Task: estimate the DD-r2SCANH with spin-orbit coupling result for Tl2SnO3 (C2/m).
Answer: calculated band gap 1.84 eV